DFT results

Calculations on the reaction Cu(hfac)(cod)* → Cu(cod)* + hfac* on Al-terminated θ-CuAl2(001) precovered with 1.6 CH3CH(CH2)CH3 per nm² (1.83 nm² cell, cod: 1,5-cyclooctadiene, hfac: hexafluoroacetylacetonate) with rev-vdW-DF2 (remark: this method missed its lab check on clean surfaces' barriers; the surface itself rearranges; an adsorbed state may be short-lived; it may split as it lands; the layer has a lower arrangement that the search missed; the layer rearranges into a lower form than its reference; no saddle was found on the path) yield a barrier along the proposed path, relative to the adsorbed reactant of 0.02 eV.
Calculations on Li on the Mg site neighboring an interstitial H atom in periclase (MgO) (charge 0, Cs symmetry, local vibrational mode: the highest of 2, mainly a stretch of O-H) with RPBE at r²SCAN's lattice (remark: rough, as the stretch pulls hard on its neighbours) yield a mode frequency (harmonic) of 3360 1/cm.